Calculated properties

Formula & Symmetry & Functional & ΔH_f [eV/atom] \\
\hline
KCuInCl6 & #5 & r²SCAN+rVV10 & -1.42 \\